First-principles data

At the r2SCAN meta-GGA level, the Σ3 (112)[11̄0] symmetric tilt CSL boundary in CsCl-type NiAl with Ni substituted by S (substituting for Ni 1.7 Å from the boundary plane, one solute atom per 0.80 nm²) (remark: not checked against measurements) shows a segregation energy E_seg (zero: solute substituting in bulk NiAl, negative: bound) of 0.03 eV.